First-principles data

We ran HSE06 ΔSCF on r2SCAN geometries on Si on B's site next to Si on B's site in h-BN (P63/mmc) (at the measured lattice, charge 0, atom: Si with 3 N at 1.74 to 1.75 Å and 1 B at 2.13 Å, part of the defect) (remark: such values missed their lab check; the frozen core may make Si's shifts 10 to 20% too large) and found that its Si 2p XPS chemical shift vs. Si on the B site (q = +1) is -2.64 eV.
When a Si atom (bonded to 4 O at 1.58 to 1.68 Å; 3.3 Å from the defect's centre; 0.3 Å into the amorphous SiO2 from the interface) at an O vacancy (charge +2; 3.2 Å into the amorphous SiO2 from the interface) in a stack of amorphous SiO2/amorphous InGaZnO4 heterostructure is calculated with PBEsol ΔSCF on HSE06 geometries (remark: atoms' shifts narrowly missed their lab check; one small model of the interface; includes a wider rearrangement of the stack; atoms move off their sites; the frozen core made Si's shifts 12% too large in test molecules), the change in the same atom's Si 2p binding energy on introducing the defect is 0.80 eV, the Si 2p chemical shift due to initial-state effects, relative to the same atom in the defect-free system is 1.00 eV and the final-state relaxation contribution to the Si 2p BE shift vs. the same atom with no defect is -0.20 eV.